DFT results

Pt$_3$CoFe$_2$ in P2/m
functional: SevenNet-0 (machine-learned potential)
ΔH$_f$: -0.14 eV/atom

AuLa$_2$P$_2$O in C2/m
functional: r2SCAN+D3(BJ)
ΔH$_f$: -1.98 eV/atom

Ni$_7$Pt$_2$Co$_2$ in C2/m
functional: PET-OMat-S (machine-learned potential)
ΔH$_f$: -0.04 eV/atom

CuLa$_3$GeS$_7$ in P6$_3$
functional: r²SCAN
ΔH$_f$: -1.83 eV/atom

PtCaP in P6$_3$/mmc
functional: r²SCAN
ΔH$_f$: -1.26 eV/atom

Bi$_4$Y$_5$Te in I4/m
functional: HSE
remark: doubtful: it includes the strain energy of another functional's geometry
ΔH$_f$: -1.25 eV/atom

CuMoTi$_6$ in I4/mmm
functional: SOGGA
remark: doubtful: it includes the strain energy of another functional's geometry
ΔH$_f$: -0.03 eV/atom

NaCNS in Pnma
functional: PET-MAD-S 1.6 (machine-learned potential)
ΔH$_f$: -0.50 eV/atom
experiment: formation enthalpy -41.73 kcal/mol (thiocyanate, 298 K)